- HN(CH3)2* → N(CH3)2* + H* on the Al-terminated NiAl(100) surface: harmonic transition-state theory on rev-vdW-DF2 (remark: this method missed its lab check on barriers) log10 of the forward rate constant in s⁻¹ at 200 °C 7.9, log10 of the forward rate constant in s⁻¹ at 300 °C 8.9, log10 of the forward rate constant in s⁻¹ at 400 °C 9.6, 300 °C reverse rate constant per site at unit coverages, log10(k/s⁻¹) 2.3, log10 of the reaction probability per gas-surface collision at 300 °C 0.0
- the reaction Hf(NH3)(Cp)* → Hf(NH3)* + (Cp)* on Hf/N-terminated HfN(100): harmonic transition-state theory on rev-vdW-DF2 (remark: this method missed its lab check on barriers; only an estimate, as no saddle converged) log10 of the forward rate constant in s⁻¹ at 200 °C -6.4, log10 of the forward rate constant in s⁻¹ at 300 °C -2.9, log10 of the forward rate constant in s⁻¹ at 400 °C -0.5, 300 °C reverse rate constant per site at unit coverages, log10(k/s⁻¹) 2.9
- reaction SiH4* → SiH3* + H* on Si-terminated MnP-type RhSi(011) (axes b < a < c) precovered with 4.4 CH2CHCH2 per nm², 1.58 nm² cell: harmonic transition-state theory on rev-vdW-DF2 (remark: this method missed its lab check on clean surfaces' barriers; the saddle has no imaginary mode on a rigid slab; the saddle is mainly another motion than the bond's breaking) log10 of the forward rate constant in s⁻¹ at 200 °C 2.2, log10 of the forward rate constant in s⁻¹ at 300 °C 3.6, log10 of the forward rate constant in s⁻¹ at 400 °C 4.6, 300 °C reverse rate constant per site at unit coverages, log10(k/s⁻¹) -2.2, log10 of the reactive sticking probability at 300 °C, assuming no blocking by the layer -8.5
- the reaction Al(C2H5)Cl2* → Al(C2H5)Cl* + Cl* on Al/Cu-terminated η2-CuAl(001) (axes b < c < a): harmonic transition-state theory on optB88-vdW//rev-vdW-DF2 (remark: the same calculation in rev-vdW-DF2 missed its lab check on barriers) log10 of the forward rate constant in s⁻¹ at 200 °C 8.5, log10 of the forward rate constant in s⁻¹ at 300 °C 9.3, log10 of the forward rate constant in s⁻¹ at 400 °C 9.9, 300 °C reverse rate constant per site at unit coverages, log10(k/s⁻¹) 10.1, log10 of the reaction probability per gas-surface collision at 300 °C 0.0
- Ru(CH2CHCHCH2)(CO)3* fragmentation step giving Ru(CO)3* + CH2CHCHCH2* on an Ru(0001) slab: harmonic transition-state theory on rev-vdW-DF2 (remark: this method missed its lab check on barriers; a ligand is bound by another atom than usual) log10 of the forward rate constant in s⁻¹ at 200 °C 9.9, log10 of the forward rate constant in s⁻¹ at 300 °C 10.5, log10 of the forward rate constant in s⁻¹ at 400 °C 10.9, 300 °C reverse rate constant per site at unit coverages, log10(k/s⁻¹) 8.8
- surface reaction NH3_ads → NH2_ads + H_ads on Rh(111) with 3.0 × 10¹⁴ cm⁻² of preadsorbed PF3, 1.01 nm² cell: harmonic transition-state theory on rev-vdW-DF2 (remark: this method missed its lab check on clean surfaces' barriers) log10 of the forward rate constant in s⁻¹ at 200 °C -1.0, log10 of the forward rate constant in s⁻¹ at 300 °C 1.3, log10 of the forward rate constant in s⁻¹ at 400 °C 3.0, 300 °C reverse rate constant per site at unit coverages, log10(k/s⁻¹) 2.9
- reaction Ir(EtCp)(cod)* → Ir(cyclo[CCH2CH2CHCHCH2CH2CH])(EtCp)* + H* on Ir(211), cod: 1,5-cyclooctadiene: harmonic transition-state theory on rev-vdW-DF2 (remark: this method missed its lab check on barriers; an adsorbate's ring lies on the surface, and has nearly left its metal) log10 of the forward rate constant in s⁻¹ at 200 °C 11.9, log10 of the forward rate constant in s⁻¹ at 300 °C 12.2, log10 of the forward rate constant in s⁻¹ at 400 °C 12.4, 300 °C reverse rate constant per site at unit coverages, log10(k/s⁻¹) -3.3
- Mo(CO)2(NO)* fragmentation step giving Mo(CO)2* + NO* on an Mo(110) slab: harmonic transition-state theory on rev-vdW-DF2 (remark: this method missed its lab check on barriers; the barrier may be far too high, as the path may not begin at the reactant's lowest pose; no saddle, as the path falls straight to the products) log10 of the forward rate constant in s⁻¹ at 200 °C 5.7, log10 of the forward rate constant in s⁻¹ at 300 °C 6.9, log10 of the forward rate constant in s⁻¹ at 400 °C 7.7, 300 °C reverse rate constant per site at unit coverages, log10(k/s⁻¹) 7.4
- the reaction SiBr2CH3* → CH3* + SiBr2* on Si-terminated ZrSi2(021) (axes c < a < b): harmonic transition-state theory on RPBE//rev-vdW-DF2 log10 of the forward rate constant in s⁻¹ at 200 °C -5.1, log10 of the forward rate constant in s⁻¹ at 300 °C -2.0, log10 of the forward rate constant in s⁻¹ at 400 °C 0.2, 300 °C reverse rate constant per site at unit coverages, log10(k/s⁻¹) -4.6
- Si2H6* → 2 SiH3* on Si-terminated NbSi2(10-12) with 7.8 CH3O/nm² preadsorbed, 1.53 nm² cell: harmonic transition-state theory on rev-vdW-DF2 (remark: this method missed its lab check on clean surfaces' barriers; the surface itself rearranges; an adsorbed state may be short-lived; it may split as it lands; the barrier may be too low, as DFT didn't follow the whole path) log10 of the forward rate constant in s⁻¹ at 200 °C -20.1, log10 of the forward rate constant in s⁻¹ at 300 °C -14.7, log10 of the forward rate constant in s⁻¹ at 400 °C -10.9
- reaction Sc(acac)3* → Sc(acac)2* + acac* on Al/Sc-terminated Al3Sc(111) precovered with 3.4 C2H5 per nm², 2.03 nm² cell, acac: acetylacetonate: harmonic transition-state theory on RPBE//rev-vdW-DF2 (remark: the layer rearranges into a higher form than its reference, and a lower one may exist; DFT didn't follow the whole path; may be too fast, as any rise to the separated fragments isn't counted; the reactant is unbound in this method, so this means little) log10 of the forward rate constant in s⁻¹ at 200 °C 8.9, log10 of the forward rate constant in s⁻¹ at 300 °C 9.7, log10 of the forward rate constant in s⁻¹ at 400 °C 10.3
- surface reaction HCHO_ads → CH2_ads + O_ads on RuAl(110), Al/Ru termination: harmonic transition-state theory on optB88-vdW//rev-vdW-DF2 (remark: the same calculation in rev-vdW-DF2 missed its lab check on barriers) log10 of the forward rate constant in s⁻¹ at 200 °C 6.7, log10 of the forward rate constant in s⁻¹ at 300 °C 7.8, log10 of the forward rate constant in s⁻¹ at 400 °C 8.7, 300 °C reverse rate constant per site at unit coverages, log10(k/s⁻¹) 0.3, log10 of the reaction probability per gas-surface collision at 300 °C 0.0